Simulation summary

Experimentally, unstrained ZnGeP2 (chalcopyrite, I-42d) has a smallest direct gap of 2.37 eV (298 K). vdW-DF2 predicts that chalcopyrite-type ZnGeP2 ((110) biaxial strain, ε_∥ = -1.5%, ε_⊥ = 0) has a calculated minimum direct energy gap of 0.618 eV.
r2SCAN gives Y2CoMnCSi2 in Cm a N(E) within ~0.2 eV of E_F of 0.439 states/eV per atom.
r2SCAN predicts that mercury tin selenide (HgSn4Se5) in R-3m, no. 166 has a N(E) within ~0.2 eV of E_F of 0.090 states/eV per atom.
r2SCAN predicts that Sn3As2Se3Te3 in C2/m has a heat of formation of -0.09 eV/atom.
PBEsol gives Cd5Se4Te in R3m a heat of formation of -0.51 eV/atom.
RPA@r2SCAN predicts that rubidium cobalt sulfide (RbCoS2) in R-3m, no. 166 (remark: doubtful: it includes the strain energy of another functional's geometry) has a heat of formation of -0.79 eV/atom.
PBEsol gives cubic Mn3B7O13Br boracite (120-degree spin ordering) an average nearest-neighbour interatomic distance of 1.599 Å.
HSE06 gives Ag2NiPbO4 in P2/m (remark: not the ground state; doubtful) a calculated band gap of 0.90 eV.